Computed values

HSE06 (VASP, free layers: 2, k points: 12, layers: 4) gives the O/Cu(111) adsorption system an oxygen adsorption energy for the coverage step from 1/2 to 1 ML of 1.70 eV.
r²SCAN (VASP, unrelaxed) predicts that an amorphous Ti₀.₅₀Si₀.₅₀ contact on Si (sample 1) with P at void site 2 of the film, next to 1 Ti and 4 Si atoms has a segregation energy ΔE_seg vs. bulk of 1.94 eV and a change in electron barrier height (ΔΦ_B,n) of 0.08 eV.
BEEF-vdW (Quantum ESPRESSO, free layers: 2, k points: 12, layers: 4) predicts that oxygen adsorbed on a Pt bilayer on Zn(0001) at a strain of +4% has a ΔE_ads(O, θ = 1/4 ML) of -0.87 eV.
LDA (CP2K, unrelaxed, basis: double-ζ polarised, mesh ang: 28, reach ang: 12, transmission mesh ang: 130) predicts that a Σ = 7 (123) boundary in molybdenum has a specific grain boundary resistance of 0.732 fΩ m².